Simulation summary

C<sub>22</sub>H<sub>8</sub>F<sub>8</sub>I<sub>4</sub> (P-1) was studied in r²SCAN+rVV10, where its mean Bader basin volume (C) equals 10.1 Å³, its mean Bader basin volume (H) equals 6.6 Å³, its mean Bader basin volume (I) equals 43.9 Å³ and its mean Bader basin volume (F) equals 15.4 Å³.

Within r²SCAN, BaSrMgAg (Amm2) is found to have a mean Bader basin volume (Ba) of 36.9 Å³, a mean Bader basin volume (Sr) of 28.6 Å³, a mean Bader basin volume (Mg) of 36.7 Å³ and a mean Bader basin volume (Ag) of 51.4 Å³.

Y<sub>3</sub>O<sub>4</sub>Br (Cmcm) was studied in r²SCAN, where its mean Bader basin volume (Y) equals 13.4 Å³, its mean Bader basin volume (O) equals 15.8 Å³ and its mean Bader basin volume (Br) equals 34.9 Å³.

Within r²SCAN, FrOH·H2O (Cmc21) is found to have a mean Bader basin volume (Fr) of 39.8 Å³, a mean Bader basin volume (O) of 18.7 Å³ and a mean Bader basin volume (H) of 2.0 Å³.

Within r²SCAN, La<sub>8</sub>Pd<sub>4</sub>O<sub>21</sub> (P6<sub>3</sub>cm) is found to have a mean Bader basin volume (La) of 18.0 Å³, a mean Bader basin volume (Pd) of 10.8 Å³ and a mean Bader basin volume (O) of 12.9 Å³.

Within r²SCAN+rVV10, C12H11IN2O (P-1) is found to have a mean Bader basin volume (C) of 9.9 Å³, a mean Bader basin volume (H) of 6.4 Å³, a mean Bader basin volume (O) of 16.4 Å³, a mean Bader basin volume (N) of 13.6 Å³ and a mean Bader basin volume (I) of 47.0 Å³.

Within r²SCAN, HfPdAs (P-62m) is found to have a mean Bader basin volume (Hf) of 14.3 Å³, a mean Bader basin volume (Pd) of 17.8 Å³ and a mean Bader basin volume (As) of 18.9 Å³.

ruthenium(IV) sulfide (Pnnm) was studied in r²SCAN, where its mean Bader basin volume (Ru) equals 13.8 Å³ and its mean Bader basin volume (S) equals 16.2 Å³.

CoFeF<sub>4</sub> (P2<sub>1</sub>/c) was studied in r²SCAN+U, where its mean Bader basin volume (Co) equals 9.3 Å³, its mean Bader basin volume (Fe) equals 9.8 Å³ and its mean Bader basin volume (F) equals 13.1 Å³.

RbMnPuSe<sub>3</sub> (P2<sub>1</sub>/m) was studied in r²SCAN+rVV10, where its mean Bader basin volume (Rb) equals 28.4 Å³, its mean Bader basin volume (Mn) equals 14.2 Å³, its mean Bader basin volume (Pu) equals 21.5 Å³ and its mean Bader basin volume (Se) equals 37.7 Å³.

Within r²SCAN, MgAg<sub>2</sub>ZnIn (P3m1) is found to have a mean Bader basin volume (Mg) of 6.9 Å³, a mean Bader basin volume (Ag) of 24.3 Å³, a mean Bader basin volume (Zn) of 18.9 Å³ and a mean Bader basin volume (In) of 23.8 Å³.

Sc<sub>3</sub>ZrAg<sub>2</sub> (P4/mmm) was studied in r²SCAN, where its mean Bader basin volume (Sc) equals 13.1 Å³, its mean Bader basin volume (Zr) equals 32.0 Å³ and its mean Bader basin volume (Ag) equals 27.9 Å³.

BaGaON (Pca2<sub>1</sub>) was studied in r²SCAN, where its mean Bader basin volume (Ba) equals 24.4 Å³, its mean Bader basin volume (Ga) equals 9.1 Å³, its mean Bader basin volume (O) equals 16.6 Å³ and its mean Bader basin volume (N) equals 14.6 Å³.

Within r²SCAN, Y<sub>3</sub>CoSn (P2<sub>1</sub>/m) is found to have a mean Bader basin volume (Y) of 19.6 Å³, a mean Bader basin volume (Co) of 24.9 Å³ and a mean Bader basin volume (Sn) of 45.4 Å³.

Sr<sub>2</sub>TeSe (P4/mmm) was studied in r²SCAN+rVV10, where its mean Bader basin volume (Sr) equals 20.2 Å³, its mean Bader basin volume (Te) equals 50.0 Å³ and its mean Bader basin volume (Se) equals 45.0 Å³.

Within r²SCAN, BaPd<sub>4</sub>Ge (C2/m) is found to have a mean Bader basin volume (Ba) of 24.4 Å³, a mean Bader basin volume (Pd) of 19.9 Å³ and a mean Bader basin volume (Ge) of 15.6 Å³.

Within r²SCAN, ScPd<sub>5</sub>Ag<sub>2</sub> (I4/mmm) is found to have a mean Bader basin volume (Sc) of 9.8 Å³, a mean Bader basin volume (Pd) of 17.1 Å³ and a mean Bader basin volume (Ag) of 15.8 Å³.

Ti<sub>5</sub>MoBi<sub>2</sub> (I4/mmm) was studied in r²SCAN, where its mean Bader basin volume (Ti) equals 13.5 Å³, its mean Bader basin volume (Mo) equals 24.6 Å³ and its mean Bader basin volume (Bi) equals 27.4 Å³.

Within r²SCAN, pyrite-type palladium dinitride is found to have a mean Bader basin volume (Pd) of 14.0 Å³ and a mean Bader basin volume (N) of 8.9 Å³.

Within r²SCAN, Mg<sub>5</sub>AgAu<sub>2</sub> (Pbam) is found to have a mean Bader basin volume (Mg) of 6.6 Å³, a mean Bader basin volume (Ag) of 35.5 Å³ and a mean Bader basin volume (Au) of 39.5 Å³.

Within r²SCAN, Ti2RhGe2 (C2/m) is found to have a mean Bader basin volume (Ti) of 11.3 Å³, a mean Bader basin volume (Rh) of 18.6 Å³ and a mean Bader basin volume (Ge) of 18.8 Å³.

Within r²SCAN, V<sub>2</sub>Pd<sub>8</sub>Pt (C2/m) is found to have a mean Bader basin volume (V) of 10.0 Å³, a mean Bader basin volume (Pd) of 15.5 Å³ and a mean Bader basin volume (Pt) of 17.3 Å³.

Ba<sub>2</sub>Ca<sub>3</sub>Si<sub>7</sub> (P-62m) was studied in r²SCAN, where its mean Bader basin volume (Ba) equals 28.3 Å³, its mean Bader basin volume (Ca) equals 15.0 Å³ and its mean Bader basin volume (Si) equals 27.8 Å³.

Ti3Nb3Si4 (Amm2) was studied in r²SCAN, where its mean Bader basin volume (Ti) equals 11.2 Å³, its mean Bader basin volume (Nb) equals 16.0 Å³ and its mean Bader basin volume (Si) equals 18.2 Å³.